Relaxed structures from a DFT study of interstitial Au at the perfect 60° dislocation in Si (Fd-3m)

They can include metastable forms and reference structures, such as a clean host or a free molecule. Learned potentials proposed many of the starting structures, and made any amorphous part.

The defect in the dipole's cell (AuSi576, net moment 1 μB), relaxed in r2SCAN:
577
Lattice="18.2425 -18.9558 -1.0481 21.6862 18.9558 0.6063 0 0 15.3992" pbc="T T T"
Si 23.825 -0.402 -0.196
Si 25.963 0.454 -0.218
Si 17.625 -2.761 -0.061
Si 19.826 -16.2 0.015
Si 22.111 -15.401 0.026
Si 22.26 -5.925 0.05
Si 15.476 -3.598 0.008
Si 22.104 -3.559 -0.034
Si 24.313 -2.739 -0.016
Si 15.488 -15.431 0.073
Si 15.639 -13.08 0.139
Si 22.275 -13.033 0.074
Si 24.549 -12.27 0.114
Si 17.845 -12.249 0.092
Si 17.891 -9.89 0.109
Si 24.595 -9.875 0.11
Si 20.102 -9.085 0.084
Si 13.5 -6.833 0.147
Si 20.049 -6.722 0.052
Si 26.844 -6.648 0.123
Si 15.641 -5.95 0.089
Si 29.099 -3.308 0.142
Si 11.298 -3.179 0.143
Si 13.541 -9.15 0.177
Si 26.851 -9.074 0.169
Si 29.098 -5.76 0.188
Si 11.341 -9.88 0.344
Si 10.891 -0.931 0.332
Si 31.544 -2.63 0.358
Si 9.128 -6.142 0.483
Si 38.813 -0.428 0.528
Si 32.248 -0.321 0.489
Si 34.521 0.399 0.538
Si 6.912 -6.781 0.604
Si 9.144 -3.856 0.588
Si 34.955 2.735 0.736
Si 4.99 -2.746 0.757
Si 30.801 3.845 0.897
Si 33.027 6.77 0.882
Si 5.433 -0.411 0.972
Si 7.708 0.31 1.041
Si 1.157 0.412 0.983
Si 30.811 6.131 1.002
Si 8.4 2.619 1.135
Si 28.595 9.87 1.14
Si 29.063 0.895 1.176
Si 28.646 3.149 1.298
Si 10.841 3.29 1.342
Si 10.841 5.744 1.297
Si 26.434 6.823 1.317
Si 13.088 9.06 1.315
Si 26.395 9.14 1.297
Si 24.301 13.069 1.347
Si 17.675 5.913 1.43
Si 24.293 5.938 1.383
Si 13.094 6.634 1.359
Si 19.886 6.711 1.425
Si 19.836 9.074 1.398
Si 15.344 9.861 1.375
Si 22.046 9.879 1.371
Si 22.095 12.239 1.395
Si 15.392 12.255 1.377
Si 17.667 13.018 1.417
Si 24.457 15.42 1.42
Si 15.62 2.725 1.492
Si 22.303 2.749 1.529
Si 17.828 3.547 1.509
Si 24.451 3.585 1.457
Si 17.838 15.385 1.472
Si 20.123 16.186 1.481
Si 13.972 -0.458 1.674
Si 20.533 -0.414 1.718
Si 27.184 -0.3 1.729
Si 16.109 0.388 1.661
Si 22.709 0.406 1.719
Si 18.754 -3.568 1.88
Si 25.541 -3.499 1.942
Si 14.375 -2.808 1.927
Si 20.938 -2.76 1.867
Si 16.524 -16.237 1.977
Si 18.76 -15.399 1.951
Si 18.93 -13.038 2.006
Si 21.169 -12.237 2
Si 21.22 -9.87 2.009
Si 16.796 -9.098 2.039
Si 23.458 -9.08 2.025
Si 16.738 -6.744 2.014
Si 23.419 -6.7 1.987
Si 18.922 -5.928 1.969
Si 25.654 -5.884 2.024
Si 12.364 -3.907 2.048
Si 27.783 -2.612 1.997
Si 14.577 -12.262 2.071
Si 14.612 -9.925 2.098
Si 27.974 -9.921 2.112
Si 30.23 -6.621 2.138
Si 12.435 -6.19 2.124
Si 32.52 -5.881 2.249
Si 10.237 -9.162 2.306
Si 32.642 -3.494 2.29
Si 31.174 0.711 2.304
Si 10.23 -6.862 2.368
Si 34.99 -2.762 2.355
Si 8.125 -2.952 2.548
Si 35.512 -0.432 2.457
Si 37.779 0.381 2.466
Si 5.864 -5.962 2.553
Si 5.938 -3.636 2.65
Si 33.959 3.615 2.676
Si 10.845 -0.899 2.776
Si 31.753 2.941 2.767
Si 34.058 5.945 2.779
Si 2.192 -0.398 2.909
Si 4.48 0.405 2.943
Si 8.568 -0.67 2.961
Si 4.954 2.743 2.999
Si 29.716 6.831 2.974
Si 29.698 9.133 3.035
Si 7.3 3.465 3.063
Si 7.42 5.856 3.095
Si 27.545 6.06 3.219
Si 9.709 6.599 3.198
Si 11.963 9.902 3.222
Si 25.308 9.936 3.219
Si 12.149 2.624 3.322
Si 27.635 3.738 3.316
Si 14.286 5.877 3.305
Si 16.52 6.692 3.343
Si 23.188 6.731 3.307
Si 16.482 9.072 3.31
Si 23.135 9.084 3.289
Si 18.721 9.859 3.325
Si 18.774 12.227 3.339
Si 25.344 12.262 3.257
Si 21.014 13.029 3.333
Si 25.554 2.799 3.394
Si 14.395 3.494 3.382
Si 21.171 3.56 3.436
Si 21.005 5.918 3.355
Si 21.191 15.389 3.396
Si 23.434 16.22 3.376
Si 12.688 0.305 3.503
Si 18.989 2.748 3.455
Si 17.218 -0.424 3.627
Si 19.38 0.401 3.615
Si 26.073 0.484 3.648
Si 23.91 -0.392 3.666
Si 22.107 -3.554 3.814
Si 17.634 -2.767 3.795
Si 24.321 -2.738 3.835
Si 19.821 -16.197 3.867
Si 15.466 -15.432 3.908
Si 22.104 -15.395 3.875
Si 22.272 -13.029 3.923
Si 17.84 -12.252 3.939
Si 20.101 -9.085 3.932
Si 20.049 -6.72 3.898
Si 15.641 -5.957 3.944
Si 22.262 -5.922 3.898
Si 15.488 -3.602 3.853
Si 11.221 -2.999 3.858
Si 15.63 -13.078 3.977
Si 24.545 -12.266 3.961
Si 17.889 -9.891 3.957
Si 24.593 -9.874 3.958
Si 26.848 -9.075 4.017
Si 26.838 -6.65 3.972
Si 29.09 -5.763 4.033
Si 29.08 -3.312 3.981
Si 13.544 -9.182 4.056
Si 13.513 -6.872 4.051
Si 11.339 -9.903 4.199
Si 31.506 -2.641 4.197
Si 32.071 -0.308 4.237
Si 9.137 -6.097 4.321
Si 34.409 0.408 4.342
Si 6.923 -6.756 4.446
Si 9.136 -3.799 4.413
Si 38.798 -0.43 4.384
Si 5.017 -2.748 4.624
Si 34.924 2.734 4.568
Si 33.016 6.745 4.739
Si 1.13 0.418 4.828
Si 30.802 3.792 4.769
Si 5.54 -0.423 4.862
Si 30.802 6.089 4.862
Si 7.883 0.289 4.978
Si 8.434 2.626 4.995
Si 28.6 9.891 4.984
Si 26.423 6.86 5.116
Si 26.394 9.17 5.12
Si 10.857 3.298 5.201
Si 10.848 5.748 5.151
Si 24.294 5.947 5.226
Si 13.098 6.636 5.211
Si 13.089 9.061 5.167
Si 15.344 9.861 5.227
Si 22.048 9.877 5.224
Si 22.098 12.237 5.248
Si 15.392 12.254 5.229
Si 24.309 13.063 5.209
Si 15.61 2.725 5.34
Si 28.701 3.005 5.259
Si 24.444 3.595 5.307
Si 17.673 5.908 5.281
Si 19.886 6.706 5.279
Si 19.836 9.071 5.25
Si 17.665 13.017 5.268
Si 17.832 15.383 5.322
Si 24.475 15.417 5.283
Si 20.115 16.185 5.33
Si 22.299 2.755 5.371
Si 17.825 3.541 5.36
Si 13.841 -0.503 5.497
Si 20.542 -0.414 5.549
Si 16.007 0.376 5.495
Si 22.703 0.412 5.536
Si 27.221 -0.33 5.631
Si 18.76 -3.572 5.733
Si 20.942 -2.76 5.717
Si 16.501 -16.233 5.821
Si 18.746 -15.403 5.8
Si 23.415 -6.705 5.838
Si 18.929 -5.93 5.82
Si 12.292 -3.739 5.811
Si 25.536 -3.509 5.795
Si 14.378 -2.812 5.765
Si 18.923 -13.042 5.856
Si 14.592 -12.278 5.927
Si 21.164 -12.241 5.851
Si 21.216 -9.873 5.859
Si 16.8 -9.097 5.89
Si 23.454 -9.085 5.875
Si 16.746 -6.742 5.865
Si 12.387 -6.064 5.94
Si 25.649 -5.891 5.877
Si 27.782 -2.64 5.854
Si 14.628 -9.952 5.958
Si 27.974 -9.916 5.962
Si 30.227 -6.613 5.987
Si 10.24 -9.146 6.147
Si 32.515 -5.87 6.096
Si 32.633 -3.478 6.135
Si 10.221 -6.843 6.207
Si 34.979 -2.755 6.2
Si 31.346 0.653 6.244
Si 35.434 -0.416 6.281
Si 37.734 0.386 6.305
Si 29.06 0.904 6.287
Si 5.882 -5.959 6.408
Si 8.187 -2.951 6.422
Si 5.983 -3.629 6.514
Si 33.992 3.62 6.538
Si 31.803 2.934 6.636
Si 34.07 5.947 6.633
Si 2.174 -0.395 6.732
Si 4.442 0.417 6.749
Si 4.954 2.748 6.839
Si 29.709 6.849 6.815
Si 8.77 -0.727 6.918
Si 7.301 3.48 6.902
Si 7.419 5.867 6.94
Si 29.701 9.149 6.877
Si 27.502 6.176 7.042
Si 9.708 6.606 7.047
Si 27.57 3.894 7.089
Si 23.142 9.084 7.141
Si 11.963 9.907 7.071
Si 25.326 9.91 7.08
Si 25.363 12.247 7.113
Si 12.151 2.593 7.181
Si 25.554 2.8 7.226
Si 14.392 3.484 7.236
Si 14.282 5.869 7.157
Si 21.014 5.915 7.207
Si 16.516 6.687 7.193
Si 23.198 6.731 7.159
Si 16.48 9.067 7.159
Si 18.718 9.856 7.174
Si 18.771 12.224 7.188
Si 21.01 13.025 7.181
Si 21.184 15.385 7.241
Si 23.42 16.223 7.215
Si 18.995 2.748 7.305
Si 21.18 3.555 7.289
Si 17.216 -0.42 7.443
Si 12.752 0.278 7.426
Si 19.39 0.4 7.446
Si 23.812 -0.401 7.499
Si 25.943 0.454 7.457
Si 17.625 -2.762 7.638
Si 19.824 -16.201 7.711
Si 22.109 -15.402 7.724
Si 22.26 -5.924 7.75
Si 15.477 -3.598 7.707
Si 22.105 -3.558 7.665
Si 24.313 -2.736 7.684
Si 15.472 -15.436 7.773
Si 15.632 -13.084 7.839
Si 22.274 -13.034 7.773
Si 17.839 -12.252 7.792
Si 24.548 -12.27 7.813
Si 17.889 -9.892 7.809
Si 24.593 -9.876 7.81
Si 20.1 -9.086 7.784
Si 13.499 -6.834 7.846
Si 20.048 -6.722 7.752
Si 26.84 -6.65 7.824
Si 15.64 -5.951 7.788
Si 29.085 -3.31 7.841
Si 11.299 -3.18 7.843
Si 13.539 -9.152 7.876
Si 26.849 -9.075 7.868
Si 29.092 -5.761 7.888
Si 11.34 -9.884 8.044
Si 10.893 -0.932 8.032
Si 31.519 -2.645 8.064
Si 9.128 -6.143 8.183
Si 38.801 -0.426 8.215
Si 32.149 -0.329 8.195
Si 6.913 -6.783 8.304
Si 9.144 -3.857 8.288
Si 34.452 0.399 8.251
Si 34.933 2.731 8.437
Si 4.991 -2.747 8.456
Si 30.793 3.835 8.597
Si 33.024 6.766 8.583
Si 5.436 -0.411 8.671
Si 7.711 0.31 8.74
Si 1.15 0.412 8.674
Si 29 0.926 8.734
Si 30.81 6.123 8.7
Si 8.401 2.619 8.834
Si 28.597 9.867 8.839
Si 28.629 3.167 8.997
Si 10.842 3.29 9.041
Si 10.841 5.744 8.996
Si 26.438 6.816 9.022
Si 13.087 9.062 9.015
Si 26.398 9.135 9
Si 24.303 13.067 9.047
Si 17.676 5.912 9.129
Si 24.295 5.936 9.083
Si 13.094 6.635 9.059
Si 19.888 6.709 9.125
Si 19.836 9.072 9.098
Si 15.343 9.862 9.074
Si 22.048 9.877 9.072
Si 22.096 12.236 9.094
Si 15.39 12.257 9.076
Si 17.665 13.02 9.114
Si 24.458 15.418 9.119
Si 15.621 2.725 9.192
Si 22.308 2.748 9.23
Si 17.829 3.547 9.209
Si 24.459 3.583 9.155
Si 17.833 15.388 9.166
Si 20.119 16.187 9.177
Si 13.974 -0.458 9.374
Si 20.53 -0.414 9.418
Si 27.161 -0.3 9.408
Si 16.112 0.388 9.361
Si 22.705 0.405 9.418
Si 18.759 -15.399 9.647
Si 18.755 -3.569 9.58
Si 25.543 -3.497 9.642
Si 14.376 -2.809 9.627
Si 20.938 -2.761 9.567
Si 16.523 -16.237 9.672
Si 18.93 -13.039 9.704
Si 21.169 -12.237 9.698
Si 21.22 -9.87 9.708
Si 16.794 -9.1 9.739
Si 23.457 -9.08 9.724
Si 16.737 -6.746 9.713
Si 23.42 -6.7 9.687
Si 18.921 -5.929 9.668
Si 25.654 -5.883 9.726
Si 12.364 -3.908 9.748
Si 27.784 -2.605 9.7
Si 14.573 -12.266 9.772
Si 14.61 -9.928 9.798
Si 27.974 -9.921 9.812
Si 30.228 -6.617 9.84
Si 12.435 -6.191 9.824
Si 32.519 -5.88 9.949
Si 10.237 -9.164 10.006
Si 32.642 -3.493 9.991
Si 10.23 -6.864 10.068
Si 34.99 -2.76 10.051
Si 35.511 -0.431 10.142
Si 31.122 0.705 10.083
Si 8.125 -2.952 10.248
Si 37.777 0.381 10.155
Si 5.865 -5.963 10.252
Si 5.939 -3.637 10.349
Si 33.947 3.605 10.383
Si 10.846 -0.899 10.477
Si 31.735 2.942 10.482
Si 34.052 5.938 10.481
Si 2.191 -0.398 10.601
Si 4.479 0.406 10.639
Si 8.569 -0.67 10.66
Si 4.954 2.743 10.696
Si 29.716 6.826 10.674
Si 29.698 9.129 10.735
Si 7.3 3.465 10.761
Si 7.42 5.857 10.794
Si 27.549 6.047 10.928
Si 9.709 6.599 10.898
Si 11.962 9.904 10.922
Si 25.309 9.934 10.92
Si 12.149 2.624 11.021
Si 27.645 3.721 11.037
Si 14.285 5.877 11.004
Si 16.52 6.692 11.042
Si 23.19 6.727 11.008
Si 16.482 9.072 11.008
Si 23.136 9.082 10.989
Si 18.721 9.859 11.023
Si 18.773 12.228 11.036
Si 25.345 12.26 10.957
Si 21.014 13.029 11.03
Si 25.556 2.795 11.099
Si 14.395 3.494 11.081
Si 21.173 3.558 11.136
Si 21.006 5.916 11.056
Si 21.191 15.389 11.091
Si 23.434 16.22 11.072
Si 12.689 0.305 11.202
Si 18.99 2.748 11.155
Si 17.219 -0.424 11.328
Si 19.382 0.401 11.317
Si 26.054 0.479 11.343
Si 23.888 -0.399 11.372
Au 29.06 0.37 11.447
Si 22.106 -3.556 11.514
Si 17.634 -2.767 11.495
Si 24.32 -2.741 11.536
Si 19.823 -16.197 11.562
Si 15.478 -15.427 11.607
Si 22.105 -15.394 11.573
Si 22.273 -13.028 11.622
Si 17.844 -12.249 11.638
Si 20.102 -9.084 11.631
Si 20.049 -6.72 11.598
Si 15.641 -5.957 11.643
Si 22.262 -5.923 11.598
Si 15.488 -3.602 11.552
Si 11.221 -3 11.557
Si 15.636 -13.074 11.676
Si 24.546 -12.265 11.66
Si 17.89 -9.89 11.657
Si 24.594 -9.872 11.657
Si 26.85 -9.073 11.717
Si 26.842 -6.648 11.672
Si 29.093 -5.754 11.736
Si 29.093 -3.295 11.68
Si 13.544 -9.182 11.756
Si 13.513 -6.872 11.751
Si 11.339 -9.904 11.899
Si 31.527 -2.628 11.904
Si 9.136 -6.098 12.02
Si 32.17 -0.304 11.964
Si 6.922 -6.757 12.145
Si 9.136 -3.799 12.112
Si 38.808 -0.431 12.071
Si 34.481 0.408 12.062
Si 5.015 -2.747 12.322
Si 34.941 2.739 12.27
Si 33.016 6.744 12.441
Si 1.135 0.418 12.52
Si 30.805 3.799 12.483
Si 5.537 -0.423 12.56
Si 30.8 6.094 12.568
Si 7.88 0.289 12.677
Si 8.434 2.625 12.695
Si 28.6 9.89 12.683
Si 26.425 6.854 12.82
Si 26.394 9.166 12.822
Si 10.857 3.298 12.9
Si 10.848 5.748 12.85
Si 24.295 5.943 12.929
Si 13.098 6.637 12.91
Si 13.089 9.062 12.866
Si 19.836 9.072 12.949
Si 15.345 9.861 12.926
Si 22.048 9.878 12.922
Si 22.098 12.238 12.946
Si 15.393 12.253 12.928
Si 24.308 13.065 12.907
Si 15.609 2.725 13.039
Si 28.724 2.97 12.989
Si 24.443 3.588 13.009
Si 17.672 5.908 12.98
Si 19.885 6.707 12.978
Si 17.667 13.016 12.965
Si 17.837 15.382 13.017
Si 24.473 15.419 12.981
Si 20.119 16.184 13.026
Si 22.297 2.754 13.073
Si 17.824 3.541 13.059
Si 13.841 -0.503 13.197
Si 16.007 0.377 13.195
Si 22.701 0.41 13.245
Si 20.541 -0.415 13.255
Si 27.253 -0.344 13.346
Si 18.76 -3.571 13.434
Si 20.941 -2.761 13.418
Si 16.513 -16.232 13.519
Si 18.755 -15.402 13.499
Si 23.415 -6.706 13.537
Si 18.93 -5.93 13.52
Si 12.292 -3.739 13.511
Si 25.537 -3.512 13.496
Si 14.378 -2.811 13.464
Si 18.927 -13.041 13.555
Si 14.599 -12.273 13.626
Si 21.167 -12.241 13.55
Si 21.217 -9.872 13.558
Si 16.803 -9.094 13.59
Si 23.456 -9.086 13.575
Si 16.747 -6.74 13.564
Si 12.387 -6.064 13.64
Si 25.65 -5.894 13.576
Si 27.787 -2.656 13.56
Si 14.631 -9.948 13.658
Si 27.976 -9.915 13.661
Si 30.232 -6.612 13.685
Si 10.24 -9.145 13.847
Si 32.521 -5.87 13.796
Si 32.65 -3.479 13.834
Si 10.221 -6.842 13.907
Si 34.998 -2.757 13.9
Si 35.503 -0.426 13.984
Si 37.777 0.382 14.005
Si 31.43 0.662 13.962
Si 5.881 -5.958 14.107
Si 8.186 -2.951 14.121
Si 29.136 0.869 14.079
Si 5.982 -3.628 14.213
Si 34.015 3.63 14.24
Si 31.828 2.95 14.343
Si 34.079 5.955 14.334
Si 2.171 -0.393 14.431
Si 4.44 0.417 14.449
Si 4.952 2.749 14.538
Si 29.707 6.854 14.518
Si 8.768 -0.727 14.618
Si 7.3 3.48 14.602
Si 7.419 5.867 14.639
Si 29.699 9.153 14.577
Si 27.504 6.167 14.745
Si 9.709 6.606 14.746
Si 27.573 3.881 14.801
Si 23.141 9.085 14.84
Si 11.965 9.908 14.771
Si 25.324 9.914 14.777
Si 25.361 12.25 14.812
Si 12.151 2.593 14.88
Si 25.554 2.799 14.935
Si 14.391 3.484 14.935
Si 14.282 5.869 14.857
Si 21.012 5.916 14.906
Si 16.516 6.687 14.893
Si 23.196 6.732 14.859
Si 16.48 9.067 14.858
Si 18.718 9.857 14.873
Si 18.771 12.225 14.887
Si 21.009 13.026 14.88
Si 21.183 15.387 14.94
Si 23.419 16.225 14.915
Si 18.992 2.748 15.005
Si 21.175 3.556 14.989
Si 17.214 -0.42 15.144
Si 12.751 0.279 15.125
Si 19.387 0.4 15.149
